Fe2MnB2 [P4/mbm] | GGA-PBEsol (remark: without LO-TO splitting) | ω_max(Γ): 697 cm-1
Ti3Ir2Cu [P-3m1] | MACE-MPA-0 (machine-learned potential) (remark: without LO-TO splitting) | ω_max(Γ): 238 cm-1